Simulation summary

With DFT (r2SCAN), we obtain for ZrCl (R-3m) a plasmonic figure of merit −ε′/ε″ at 633 nm of 0.00, a R at 633 nm of 33 % and a daylight transmittance at a film thickness of 10 nm of 43 %. With r2SCAN+rVV10, we obtain for Tl4SnSe3 (I4/mcm) a plasmonic figure of merit −ε′/ε″ at 633 nm of 0.00, a R at 633 nm of 48 %, a daylight transmittance at a film thickness of 10 nm of 19 % and a ΔR between polarizations at 633 nm of 4 points. With DFT (r2SCAN), we obtain for costibite (CoSbS) a plasmonic figure of merit −ε′/ε″ at 633 nm of 0.00, a R at 633 nm of 50 %, a daylight transmittance at a film thickness of 10 nm of 22 %, a ΔR between polarizations at 633 nm of 3 points, an average interband ε_2 from 800 to 2500 nm of 4.0 and an average 700–1350 nm optical absorption per particle volume for a small spherical nanoparticle in water of 1.4 μm² per μm³. With r2SCAN+rVV10, we obtain for hexagonal BiTaS2 (P63/mmc, no. 194) a plasmonic figure of merit −ε′/ε″ at 633 nm of 0.19 and a R at 633 nm of 47 %.